intermetallic SrNiPd2In4 (space group R-3m) | DFT (r2SCAN) | interband ε2 (3 eV): 8.7 | interband ε2 (5 eV): 5.7
Ti6MnSb2 (titanium manganese antimonide) (space group P-62m) | DFT (r2SCAN) | quadrupole coupling size (Sb): 74.9 MHz | highest NQR line (Sb): 22.5 MHz
UTaO5 (uranium tantalum oxide) (space group P2221) | r2SCAN+U shifted to the HSE06 gap | refractive index at 589 nm (along a): 2.27 | refractive index at 589 nm (along b): 2.12 | refractive index at 589 nm (along c): 2.15
ErPt2Si (space group Pnma) | DFT (r2SCAN) | mean Bader basin volume (Er): 14.2 Å³ | mean Bader basin volume (Pt): 21.4 Å³ | mean Bader basin volume (Si): 11.4 Å³
intermetallic V2RhIr3 (space group Cmmm) | DFT (r2SCAN) | electrons per atom (filled shells, V 3d): 3.8 | band centre from the Fermi level (filled shells, V 3d): -2.46 eV | electrons per atom (filled shells, Rh 4d): 8.2 | band centre from the Fermi level (filled shells, Rh 4d): -3.47 eV | electrons per atom (filled shells, Ir 5d): 7.9 | band centre from the Fermi level (filled shells, Ir 5d): -3.63 eV
Zr2Ni2Zn3 (space group C2/m) | DFT (r2SCAN) | elastic constant (C44): 92.9 GPa | elastic constant (C55): 63.9 GPa | elastic constant (C66): 47.6 GPa | elastic constant (C15): -6.5 GPa | elastic constant (C25): -5.2 GPa | elastic constant (C35): 17.7 GPa
La5Fe2B6 (lanthanum iron boride) (space group R-3m) | DFT (r2SCAN) | largest spin moment within a sphere: 1.93 μB
V4SbSe8 (space group I-4m2) | DFT (r2SCAN) | states at Fermi level with spin-orbit coupling: 0.27 per eV per atom